DFT results

Within PBEsol, the (0 0 1) face of La-Sn compound La₃Sn₄ in No. 63 is found to have a work function of 3.7 eV. The (21-30) surface of SrPd5 in P6/mmm was studied in r2SCAN, where its work function equals 3.8 eV. The (0 1 0) face of La-Cu-Ag compound La₂Cu₂Ag in No. 65 was studied in LDA, where its work function equals 3.8 eV. The (112̄0) face of gamma-molybdenum monocarbide in No. 187 was studied in r2SCAN, where its work function equals 4.2 eV. In the lab, MoC (phase not stated) shows a work function of 3.8 eV. The (101̄2) face of Y-Sn compound Y₅Sn₃ in No. 193 was studied in r2SCAN, where its work function equals 3.6 eV. Within r2SCAN, the (1 0 3) face of calcium rhodium germanide CaRh₂Ge₂ in No. 139 is found to have a work function of 4.1 eV. The (0001) face of Ni3Sn-type Ti₃In was studied in r2SCAN, where its work function equals 4.3 eV. The (10-12) surface of Hf3ZrN4 in P63/mmc was studied in r2SCAN, where its work function equals 2.7 eV. The (111) surface of PdPt3 in I4/mmm was studied in r2SCAN, where its work function equals 5.3 eV. Within r2SCAN, the (2 2 1) face of yttrium zirconium oxide YZr₃O in No. 221 is found to have a work function of 3.4 eV. The (3 1 2̄) face of Fe-Pt compound Fe₂Pt₅ in No. 15 was studied in r2SCAN, where its work function equals 5.2 eV. Within r2SCAN+rVV10, the (3 1 0) face of La₅Sb₄S in No. 87 is found to have a work function of 3.4 eV.